Relaxed structures from a DFT study of Ti on Si's site at the C core of the 30° Shockley partial in SiC (F-43m)

They can include metastable forms and reference structures, such as a clean host or a free molecule. Learned potentials proposed many of the starting structures, and made any amorphous part.

The defect in the dipole's cell (C288Si287Ti, charge -2, net moment 1.9 μB), relaxed in r2SCAN:
576
Lattice="16.4965 -15.1155 0.7512 15.6266 15.1155 -0.6638 0 0 12.3218" pbc="T T T"
C 9.61 7.23 -0.271
Si 20.341 5.346 -0.171
C 20.323 7.223 -0.176
Si 11.405 7.853 -0.189
Si 22.093 7.86 -0.231
C 11.424 9.749 -0.169
Si 13.275 2.827 -0.093
C 13.227 4.713 -0.145
C 18.574 4.713 -0.128
Si 15.005 5.337 -0.125
C 14.988 7.223 -0.135
Si 16.767 7.848 -0.132
C 16.769 9.73 -0.106
Si 13.219 10.37 -0.109
Si 18.547 10.355 -0.126
C 18.561 12.227 -0.075
Si 11.68 0.305 0.027
C 13.266 12.262 -0.037
Si 15.067 12.897 -0.017
C 9.998 -0.353 0.082
Si 9.985 -2.245 0.21
Si 20.631 -2.188 0.178
C 22.521 -5.333 0.319
C 8.279 -3.016 0.328
C 24.321 -2.76 0.333
C 6.464 -5.395 0.449
Si 8.257 -4.823 0.351
Si 24.314 -4.681 0.388
Si 4.705 -2.257 0.517
C 4.715 -0.426 0.565
Si 26.147 -2.174 0.652
Si 3.077 0.295 0.748
C 31.676 -0.323 0.848
Si 29.927 0.317 0.899
C 3.25 2.196 0.933
C 26.302 -0.285 0.954
Si 5.08 2.805 1.022
C 7.435 -0.541 1.068
Si 26.524 2.894 1.136
C 5.103 4.714 1.071
C 26.547 4.765 1.167
Si 6.913 5.318 1.2
Si 8.712 7.874 1.243
C 8.793 2.156 1.328
C 24.752 2.346 1.254
C 10.532 4.708 1.33
Si 22.995 5.387 1.283
C 22.986 7.253 1.291
Si 10.569 2.812 1.386
Si 21.271 2.844 1.397
C 15.906 4.712 1.423
C 21.237 4.728 1.361
Si 12.318 5.335 1.38
Si 17.679 5.339 1.412
C 12.307 7.228 1.364
C 17.66 7.223 1.404
Si 14.094 7.851 1.403
Si 19.436 7.852 1.376
C 14.106 9.742 1.431
C 19.434 9.731 1.397
Si 15.893 10.368 1.446
C 23.087 -0.309 1.488
Si 8.996 0.266 1.533
Si 19.6 0.319 1.547
C 14.183 2.197 1.471
C 19.516 2.205 1.461
Si 15.953 2.825 1.47
C 15.932 12.258 1.509
Si 17.724 12.892 1.497
C 12.529 -0.322 1.611
C 17.846 -0.318 1.58
Si 14.282 0.31 1.579
Si 24.726 0.527 1.591
C 14.401 -12.902 1.695
Si 16.189 -12.273 1.679
C 16.233 -10.382 1.737
Si 16.223 -4.718 1.739
C 16.175 -2.834 1.686
Si 12.609 -2.206 1.698
Si 17.944 -2.203 1.683
Si 18.024 -9.757 1.752
Si 12.693 -9.736 1.78
C 12.693 -7.856 1.795
C 18.035 -7.865 1.771
Si 14.468 -7.23 1.767
Si 19.824 -7.239 1.807
C 14.448 -5.347 1.751
C 19.813 -5.347 1.784
Si 10.888 -4.729 1.807
Si 21.6 -4.713 1.831
C 10.854 -2.849 1.766
C 21.557 -2.823 1.763
Si 7.366 -2.273 1.8
Si 23.334 -2.16 1.785
C 23.419 -7.883 1.923
Si 9.138 -7.247 1.891
C 9.128 -5.383 1.898
C 25.221 -5.328 1.965
Si 5.58 -4.748 2.006
C 5.587 -2.873 2.034
Si 27.026 -4.726 2.111
C 27.065 -2.832 2.187
Ti 5.86 0.262 2.184
Si 28.883 -2.216 2.263
C 2.185 -0.33 2.283
Si 0.445 0.312 2.328
C 29.027 -0.322 2.417
Si 27.295 0.324 2.504
C 27.379 2.225 2.645
C 6.025 2.284 2.587
Si 25.663 5.386 2.729
Si 7.831 2.773 2.805
Si 23.89 2.947 2.822
C 7.836 4.693 2.777
C 23.879 4.799 2.812
Si 9.617 5.334 2.844
C 9.617 7.24 2.81
Si 22.097 7.871 2.846
C 22.164 2.225 2.937
C 13.223 4.709 2.937
Si 20.343 5.35 2.909
C 14.989 7.224 2.945
C 20.326 7.23 2.904
Si 11.407 7.86 2.891
Si 16.77 7.852 2.949
C 11.423 9.756 2.912
Si 22.221 0.332 3.038
C 11.485 2.188 2.968
C 16.858 2.198 3.021
Si 13.266 2.82 2.99
Si 18.619 2.831 2.996
C 18.576 4.716 2.951
Si 15.003 5.336 2.956
C 16.777 9.739 2.975
Si 13.217 10.374 2.973
Si 18.558 10.369 2.955
C 13.259 12.265 3.047
C 18.591 12.252 3.011
C 15.193 -0.32 3.124
C 20.486 -0.31 3.115
Si 11.577 0.304 3.122
Si 16.945 0.312 3.106
Si 15.058 12.899 3.065
C 17.06 -12.905 3.208
Si 18.864 -12.281 3.227
C 13.512 -2.839 3.239
C 18.856 -2.833 3.248
Si 15.272 -2.204 3.213
C 9.782 -0.339 3.194
Si 13.53 -12.265 3.254
C 13.569 -10.376 3.304
C 18.909 -10.385 3.293
Si 15.35 -9.749 3.285
C 15.357 -7.861 3.304
Si 11.805 -7.232 3.346
Si 17.14 -7.234 3.306
C 11.788 -5.357 3.333
C 17.123 -5.348 3.289
Si 13.554 -4.72 3.29
Si 18.904 -4.719 3.306
Si 9.94 -2.213 3.297
Si 20.628 -2.194 3.264
Si 20.709 -9.763 3.354
C 10.035 -7.867 3.405
C 20.724 -7.863 3.363
Si 22.519 -7.237 3.436
C 22.524 -5.328 3.399
Si 8.22 -4.726 3.438
C 8.181 -2.814 3.427
C 24.331 -2.748 3.41
C 6.459 -5.373 3.527
Si 24.318 -4.676 3.467
Si 4.752 -2.221 3.64
Si 26.177 -2.185 3.73
Si 3.115 0.306 3.843
C 4.823 -0.373 3.862
C 31.651 -0.321 3.934
C 26.419 -0.317 4.046
Si 29.906 0.318 3.989
Si 24.772 0.526 3.954
C 3.257 2.211 4.01
Si 5.083 2.838 4.085
Si 26.538 2.901 4.22
C 5.101 4.736 4.163
C 26.553 4.769 4.248
C 24.782 2.341 4.339
Si 6.912 5.327 4.275
Si 8.712 7.877 4.323
C 8.762 2.141 4.429
C 10.524 4.699 4.413
C 21.235 4.729 4.441
Si 22.994 5.391 4.369
C 12.305 7.225 4.444
C 22.985 7.256 4.369
C 14.185 2.196 4.548
C 19.513 2.205 4.541
Si 10.556 2.799 4.477
Si 15.954 2.824 4.549
Si 21.267 2.846 4.48
C 15.906 4.711 4.503
Si 12.314 5.33 4.461
Si 17.679 5.338 4.492
C 17.659 7.222 4.484
Si 19.434 7.85 4.456
Si 14.094 7.85 4.483
C 14.106 9.741 4.509
C 19.43 9.727 4.48
Si 15.893 10.37 4.525
C 23.196 -0.273 4.594
Si 14.282 0.309 4.639
Si 19.589 0.319 4.637
C 15.93 12.259 4.586
Si 17.717 12.902 4.571
C 12.53 -0.327 4.657
C 17.839 -0.318 4.664
C 14.393 -12.901 4.777
Si 16.182 -12.271 4.759
C 16.231 -10.38 4.817
Si 18.022 -9.752 4.832
Si 14.47 -7.229 4.848
C 14.449 -5.347 4.833
Si 16.223 -4.719 4.821
C 10.857 -2.856 4.822
C 16.174 -2.835 4.769
C 21.575 -2.809 4.843
Si 12.61 -2.211 4.765
Si 17.942 -2.203 4.765
Si 8.909 0.265 4.8
Si 12.697 -9.733 4.861
C 12.695 -7.855 4.877
C 18.035 -7.861 4.852
Si 19.825 -7.234 4.889
C 9.128 -5.383 4.942
C 19.817 -5.34 4.865
Si 10.89 -4.734 4.873
Si 21.607 -4.704 4.912
Si 23.363 -2.142 4.873
C 23.42 -7.877 5.004
Si 9.138 -7.247 4.95
C 25.22 -5.326 5.046
Si 5.577 -4.767 5.096
C 5.579 -2.908 5.148
Si 7.332 -2.286 5.079
Si 27.025 -4.726 5.197
C 27.06 -2.832 5.281
Si 28.876 -2.209 5.351
C 2.163 -0.319 5.351
Si 0.432 0.318 5.4
Si 5.688 0.288 5.394
C 29.003 -0.315 5.52
Si 27.249 0.336 5.604
C 5.952 2.181 5.637
C 7.324 -0.484 5.678
C 27.378 2.23 5.731
Si 25.658 5.387 5.807
Si 7.798 2.759 5.882
Si 23.896 2.905 5.891
C 7.81 4.676 5.856
C 23.883 4.776 5.886
Si 9.606 5.323 5.924
C 9.61 7.232 5.89
Si 22.095 7.859 5.928
C 11.505 2.187 6.046
C 22.161 2.226 6.012
C 13.226 4.712 6.017
C 18.574 4.714 6.032
Si 15.005 5.337 6.036
Si 20.341 5.346 5.99
C 14.989 7.225 6.026
C 20.324 7.224 5.984
Si 11.405 7.854 5.971
Si 16.768 7.851 6.03
C 11.424 9.75 5.992
Si 18.551 10.364 6.035
Si 22.255 0.343 6.1
C 16.855 2.197 6.102
Si 13.274 2.824 6.068
Si 18.617 2.83 6.077
C 16.773 9.737 6.055
Si 13.219 10.371 6.053
C 18.568 12.248 6.09
C 13.265 12.262 6.125
Si 15.064 12.899 6.146
C 15.177 -0.32 6.204
C 20.503 -0.304 6.178
Si 11.664 0.3 6.191
Si 16.936 0.311 6.187
C 17.056 -12.901 6.286
Si 13.528 -12.266 6.339
Si 18.86 -12.272 6.302
C 13.504 -2.837 6.318
C 18.859 -2.831 6.327
Si 15.267 -2.204 6.293
Si 20.632 -2.188 6.339
C 9.968 -0.362 6.254
C 13.569 -10.376 6.386
C 18.906 -10.379 6.373
Si 20.704 -9.755 6.436
Si 15.35 -9.749 6.367
C 15.358 -7.862 6.385
C 20.722 -7.859 6.448
Si 11.801 -7.231 6.426
Si 17.14 -7.234 6.388
C 11.781 -5.353 6.413
C 17.125 -5.347 6.37
Si 13.55 -4.719 6.37
Si 18.905 -4.717 6.387
Si 9.987 -2.25 6.373
C 10.027 -7.857 6.482
Si 22.517 -7.237 6.517
C 22.521 -5.33 6.481
Si 8.255 -4.813 6.513
Si 24.314 -4.679 6.55
C 8.273 -2.993 6.499
C 24.322 -2.758 6.494
C 6.466 -5.396 6.607
Si 4.709 -2.23 6.708
Si 26.147 -2.173 6.813
C 4.728 -0.337 6.86
Si 3.041 0.317 6.922
C 31.667 -0.321 7.017
C 26.302 -0.285 7.114
Si 29.921 0.318 7.064
C 3.234 2.211 7.092
Si 5.06 2.82 7.161
C 5.099 4.716 7.238
Si 26.524 2.893 7.296
C 26.547 4.764 7.327
C 7.366 -0.504 7.426
C 24.752 2.346 7.415
Si 6.907 5.319 7.359
Si 22.996 5.384 7.443
C 22.987 7.249 7.449
Si 8.71 7.872 7.404
C 8.788 2.145 7.484
Si 10.568 2.808 7.546
C 10.527 4.702 7.491
C 21.237 4.726 7.521
Si 12.316 5.333 7.541
C 12.305 7.226 7.525
Si 19.434 7.849 7.536
C 23.086 -0.309 7.649
C 14.184 2.196 7.631
C 19.516 2.204 7.621
Si 15.954 2.824 7.631
Si 21.271 2.844 7.558
C 15.905 4.711 7.584
Si 17.679 5.338 7.573
C 17.659 7.222 7.564
Si 14.094 7.851 7.564
C 14.106 9.742 7.591
C 19.432 9.728 7.556
Si 15.893 10.369 7.607
C 17.846 -0.318 7.74
Si 9.003 0.265 7.717
Si 14.283 0.309 7.736
Si 19.601 0.319 7.708
C 15.931 12.259 7.671
Si 17.72 12.895 7.66
Si 16.185 -12.271 7.842
C 16.175 -2.835 7.846
Si 17.944 -2.203 7.844
C 12.53 -0.326 7.767
Si 24.725 0.527 7.751
C 14.398 -12.901 7.858
C 16.231 -10.38 7.9
Si 18.021 -9.754 7.916
Si 12.693 -9.736 7.94
C 18.033 -7.863 7.935
Si 14.469 -7.23 7.927
C 14.449 -5.348 7.911
C 19.812 -5.345 7.948
Si 16.223 -4.719 7.9
C 10.861 -2.857 7.923
C 21.557 -2.822 7.925
Si 12.613 -2.21 7.857
Si 23.333 -2.16 7.946
C 12.693 -7.857 7.955
Si 9.14 -7.252 8.048
Si 19.822 -7.236 7.973
Si 10.892 -4.736 7.965
Si 21.6 -4.712 7.993
Si 7.362 -2.309 7.985
C 23.417 -7.884 8.086
C 9.131 -5.388 8.053
C 25.22 -5.33 8.126
Si 5.58 -4.767 8.163
C 5.592 -2.899 8.191
Si 27.025 -4.727 8.272
C 27.063 -2.833 8.349
Si 5.796 0.268 8.293
Si 28.88 -2.216 8.424
C 2.179 -0.327 8.452
Si 0.437 0.314 8.497
C 29.022 -0.322 8.58
Si 27.292 0.324 8.666
C 5.993 2.15 8.691
C 27.377 2.225 8.807
C 7.816 4.663 8.933
Si 25.663 5.383 8.889
Si 7.822 2.741 8.952
Si 23.89 2.946 8.983
C 23.878 4.797 8.973
Si 9.608 5.319 9.004
C 9.61 7.228 8.97
Si 22.098 7.861 9.005
C 11.489 2.184 9.126
C 22.164 2.224 9.098
Si 13.268 2.819 9.15
C 13.222 4.708 9.097
C 18.576 4.714 9.112
Si 15.003 5.335 9.117
Si 20.343 5.347 9.069
C 14.989 7.224 9.106
C 20.326 7.226 9.063
Si 11.403 7.854 9.052
Si 16.77 7.851 9.11
C 16.778 9.739 9.135
C 11.42 9.752 9.073
Si 13.215 10.371 9.134
Si 18.561 10.366 9.116
Si 22.221 0.332 9.199
C 16.859 2.198 9.181
Si 18.619 2.83 9.156
C 13.257 12.263 9.207
C 18.6 12.255 9.168
Si 15.055 12.897 9.227
C 9.813 -0.349 9.346
C 15.196 -0.321 9.282
C 20.486 -0.31 9.276
Si 11.595 0.3 9.281
Si 16.946 0.312 9.266
C 17.057 -12.904 9.372
Si 13.529 -12.265 9.417
Si 18.859 -12.279 9.39
Si 15.349 -9.748 9.448
C 13.514 -2.841 9.399
C 18.855 -2.832 9.41
Si 15.274 -2.205 9.373
Si 20.628 -2.194 9.425
C 13.568 -10.375 9.466
C 18.907 -10.386 9.458
Si 20.706 -9.768 9.518
C 15.356 -7.861 9.466
C 20.723 -7.868 9.527
Si 11.805 -7.235 9.507
Si 17.138 -7.234 9.469
C 11.789 -5.359 9.494
C 17.122 -5.347 9.452
Si 13.555 -4.721 9.451
Si 18.902 -4.718 9.469
Si 9.952 -2.225 9.455
C 10.035 -7.871 9.563
Si 22.518 -7.24 9.598
C 22.523 -5.33 9.561
Si 8.227 -4.749 9.595
Si 24.316 -4.678 9.629
C 8.194 -2.846 9.579
C 24.33 -2.75 9.571
C 6.462 -5.388 9.683
Si 4.772 -2.247 9.78
Si 26.176 -2.186 9.891
C 4.944 -0.356 9.872
Si 3.149 0.293 9.982
C 31.645 -0.323 10.096
Si 24.771 0.526 10.116
C 26.416 -0.318 10.208
Si 29.902 0.318 10.151
C 3.264 2.191 10.165
Si 5.083 2.791 10.241
C 5.109 4.698 10.311
Si 26.537 2.901 10.382
C 26.552 4.769 10.41
Si 6.911 5.312 10.438
C 24.781 2.341 10.501
Si 22.993 5.389 10.531
C 22.985 7.253 10.532
Si 8.71 7.87 10.484
C 8.761 2.125 10.579
Si 10.557 2.795 10.633
Si 21.267 2.845 10.641
C 10.521 4.694 10.573
C 21.235 4.728 10.602
Si 12.313 5.328 10.622
C 12.303 7.223 10.604
C 17.658 7.22 10.645
Si 14.093 7.848 10.644
Si 19.433 7.845 10.616
C 19.43 9.72 10.639
C 14.187 2.196 10.708
C 19.513 2.205 10.702
Si 15.955 2.824 10.709
C 15.906 4.71 10.664
Si 17.679 5.337 10.653
C 14.105 9.739 10.67
Si 15.893 10.367 10.685
C 15.932 12.256 10.744
Si 17.722 12.893 10.732
C 12.545 -0.327 10.816
C 17.838 -0.318 10.826
C 23.195 -0.274 10.755
Si 14.291 0.309 10.799
Si 19.589 0.319 10.798
C 14.393 -12.902 10.938
Si 16.182 -12.271 10.923
C 16.173 -2.834 10.93
Si 12.613 -2.211 10.926
Si 17.941 -2.203 10.927
Si 8.953 0.249 10.939
C 16.23 -10.38 10.979
Si 18.021 -9.755 10.997
Si 12.695 -9.733 11.023
C 12.694 -7.854 11.039
C 18.034 -7.863 11.014
Si 14.468 -7.229 11.01
C 14.448 -5.346 10.995
C 19.816 -5.342 11.027
Si 10.891 -4.737 11.035
Si 16.222 -4.718 10.983
C 10.861 -2.859 10.982
C 21.574 -2.81 11.004
Si 23.362 -2.143 11.034
Si 9.14 -7.255 11.111
Si 19.825 -7.237 11.051
C 9.132 -5.395 11.101
Si 21.606 -4.706 11.073
C 23.418 -7.889 11.164
C 25.219 -5.331 11.207
Si 5.58 -4.781 11.249
Si 7.356 -2.327 11.217
C 5.59 -2.929 11.289
Si 27.023 -4.729 11.358
C 27.059 -2.834 11.442
Si 28.875 -2.211 11.513
C 2.184 -0.327 11.488
Si 5.744 0.245 11.531
Si 0.446 0.313 11.55
C 7.392 -0.525 11.735
C 29.001 -0.316 11.682
Si 27.248 0.336 11.765
C 5.971 2.15 11.802
C 27.377 2.23 11.893
Si 7.808 2.748 12.045
C 7.812 4.668 12.015
C 23.882 4.777 12.048
Si 25.658 5.387 11.97
Si 23.895 2.905 12.053
Si 9.607 5.32 12.087
C 11.507 2.191 12.205
C 22.161 2.226 12.174
Si 18.617 2.83 12.238
C 20.503 -0.304 12.339
Si 16.936 0.311 12.35
Si 22.255 0.343 12.261
C 16.855 2.198 12.263
C 17.063 -12.906 12.445
C 15.178 -0.319 12.368
Si 13.528 -12.266 12.5
Si 18.87 -12.287 12.467
C 13.569 -10.376 12.548
C 18.911 -10.391 12.532
Si 15.35 -9.749 12.529
C 15.358 -7.862 12.546
Si 17.139 -7.234 12.549
C 17.124 -5.347 12.531
Si 13.549 -4.717 12.533
Si 18.904 -4.717 12.548
C 13.503 -2.835 12.482
C 18.858 -2.831 12.488
Si 15.266 -2.203 12.456
Si 20.71 -9.773 12.593
C 10.026 -7.856 12.647
C 20.724 -7.871 12.603
Si 11.8 -7.229 12.589
C 11.779 -5.351 12.577
Si 22.518 -7.243 12.677
